When AgBaPS4 (space group I-4) is calculated with r2SCAN and r2SCAN+rVV10 (remark: has imaginary modes), the ion-clamped dielectric constant is 4.60, the index of refraction is 2.14, the birefringence is 0.213, the electronic zero-frequency reflectivity R(0) is 0.133, the high-frequency polarizability α∞ is 25.6 Å³ per formula unit and the highest longitudinal-optic (LO) polar mode frequency is 564 cm⁻¹.

We ran r²SCAN on Cr3Cu2GeS8 (space group R-3m) and found that its rms displacement of S along c at 298 K is 0.077 Å and its rms vibrational amplitude of sulfur in a direction perpendicular to c at 298 K is 0.078 Å.

When C12H10Cl2HgN2O4 (space group P-1) is calculated with r2SCAN+rVV10, the highest phonon frequency ω_max is 3193 cm⁻¹, the average phonon wavenumber is 1002 cm⁻¹, the θD (from mean phonon frequency) is 1921 K, the widest gap in the phonon density of states is 1018 cm⁻¹, the zero-point energy correction is 186.3 meV atom⁻¹ and the cV(298 K) is 0.634 J/g·K.

When hole carriers in Sn2In2O7 (space group Fd-3m) is calculated with HSE06+SOC, the S at carrier concentration 1e+18 cm⁻³ and T = 900 K is 794 μV/K, the S at carrier concentration 1e+19 cm⁻³ and T = 900 K is 595 μV/K, the S at carrier concentration 1e+20 cm⁻³ and T = 900 K is 397 μV/K and the S at carrier concentration 1e+21 cm⁻³ and T = 900 K is 205 μV/K.